First-principles data

- Al5Ag5La2 (001) surface (space group Pmmm): the study of adsorption in HSE06 (starting from r2SCAN's structures) ΔE_ads(COOH) at the HSE06 level -1.83 eV, E_ads(COOH) − E_ads(HCOO) (HSE06) 1.349 eV, ΔE_ads(HCOO) at the HSE06 level -3.18 eV
- LaNi9Si2 (space group I41/amd), (210) surface: the study of adsorption in HSE06 (starting from r2SCAN's structures) ΔE_ads(COOH) at the HSE06 level -2.15 eV, E_ads(COOH) − E_ads(HCOO) (HSE06) 0.262 eV, ΔE_ads(HCOO) at the HSE06 level -2.41 eV